Calculated properties

Compound, System, Theory, Remark, Result
one added water molecule (whole or as two hydroxyls) in amorphous In-Ga oxide (In:Ga = 1:2), "at a site beside a void where it rests at charge 0 as two hydroxyls, with O bonded to In at 2.12 Å, In at 2.17 Å, and O bonded to Ga at 1.93 Å, In at 2.19 Å, Fermi level at the conduction band minimum, against water vapour", HISS, "a learned potential made the glass; not checked against measurements, and a related check on crystals missed; without dispersion; one site in one model", formation energy at charge 0 -0.97 eV
α-quartz SiO2(0001) surface with a geminal silanol density of 9.7 nm⁻², "ordered monolayer of the aminosilane C14H16F17NSi (O-H* + R-SiMe2(NMe2) → O-SiMe2R* + HNMe2, R = 1H,1H,2H,2H-perfluorodecyl), 2.44 × 10¹⁴ molecules/cm², 2 per cell", rev-vdW-DF2, this kind of calculation missed its lab check; such changes were mostly too negative, Φ_coated − Φ_uncoated (step in E_vac at zero band bending) -0.16 eV